Computed values

homogeneous gas reaction in which SiF$_4$ and TiCl$_4$ swap ligands to yield SiClF$_3$ and TiCl$_3$F by ωB97X-D3(BJ) → new Si–Cl bond length in the first product 2.00 Å, first-product Mayer bond order for the newly created Si–Cl bond 1.28, q$_{Hirshfeld}$(Si) in product 1 0.59 e, distance between the newly bonded Ti and F atoms in the second product 1.73 Å, Mayer bond order of the second product's new titanium–fluorine bond 1.03, partial atomic charge of titanium in the second product (Hirshfeld method) 0.52 e
homogeneous gas reaction in which SiH$_2$ClCH$_3$ and Al(CH$_3$)$_3$ swap ligands to yield SiH$_2$(CH$_3$)$_2$ and Al(CH$_3$)$_2$Cl by ωB97X-D3(BJ) → internuclear separation of the reacting Si–Cl bond in the first reactant 2.06 Å, Mayer bond order (MBO) of the reactive Si–Cl bond in the first reactant 1.11, Hirshfeld atomic charge on silicon in reactant 1 0.35 e, Al–C interatomic distance for the bond undergoing reaction in the second reactant 1.96 Å, Mayer bond index for the Al-C bond that reacts in the second reactant 1.05, q(Al) (Hirshfeld, second reactant) 0.59 e
intermediate in the homogeneous gas-phase conversion of SiCl(CH$_3$)$_3$ and PH$_3$ into CH$_3$Si(CH$_3$)$_2$PH$_2$ and HCl via protolysis, singlet electronic state, H still bonded to P and Si newly bonded to P, no other reacting bonds present by ωB97X-D3(BJ) → length of the Si–Cl bond that is cleaved in the reaction 3.14 Å, Si–Cl Mayer BO (bond cleaved in the reaction) 0.11, length of the H–P bond that is cleaved in the reaction 1.39 Å, H–P Mayer BO (bond cleaved in the reaction) 0.95, Si–P distance (bond formed in the reaction) 2.28 Å, MBO of the Si–P bond that forms in the reaction 0.81
precursor complex in the gas-phase ligand metathesis of ReCl$_5$ with SiH$_3$N(CH$_3$)$_2$ yielding Re(N(CH$_3$)$_2$)Cl$_4$ and SiH$_3$Cl, triplet spin state by ωB97X-D3(BJ) → Si–Cl distance (bond formed in the reaction) 3.08 Å, MBO of the Si–Cl bond that forms in the reaction 0.09
the gas-phase ligand exchange SiCl(CH3)3 + SiCl(CH3)3 → SiCl2(CH3)2 + Si(CH3)4 by ωB97X-D3(BJ) → new Si–Cl bond length in the first product 2.06 Å, first-product Mayer bond order for the newly created Si–Cl bond 1.15, q$_{Hirshfeld}$(Si) in product 1 0.38 e, distance between the newly bonded Si and C atoms in the second product 1.88 Å, Mayer bond order of the second product's new silicon–carbon bond 1.12, partial atomic charge of silicon in the second product (Hirshfeld method) 0.39 e
SiCl(OH)$_3$ + H$_2$O → Si(OH)$_4$ + HCl (gas-phase protonolysis) by ωB97X-D3(BJ) → internuclear separation of the reacting Si–Cl bond in the first reactant 2.06 Å, Mayer bond order (MBO) of the reactive Si–Cl bond in the first reactant 1.13, Hirshfeld atomic charge on silicon in reactant 1 0.52 e, H–O interatomic distance for the bond undergoing reaction in the second reactant 0.96 Å, Mayer bond index for the H-O bond that reacts in the second reactant 1.00
post-reaction complex of the ligand exchange ZrHCl$_3$ + SiH$_4$ → ZrH$_2$Cl$_2$ + SiH$_3$Cl in the gas phase, S = 0 by ωB97X-D3(BJ) → Si–Cl distance (bond formed in the reaction) 2.11 Å, MBO of the Si–Cl bond that forms in the reaction 0.93
gas-phase insertion transition state [SiH$_2$Cl$_2$···SiHCl]‡ leading to SiH$_2$ClSiHCl$_2$, singlet-state reaction by ωB97X-D3(BJ) → breaking silicon–chlorine bond distance 2.23 Å, Mayer bond index of the breaking Si···Cl bond 0.74, silicon–silicon separation in the developing bond 2.50 Å, Mayer bond index of the incipient Si–Si bond 0.66, length of the developing silicon–chlorine bond 2.32 Å, Mayer bond order between the bond-forming Si and Cl atoms 0.64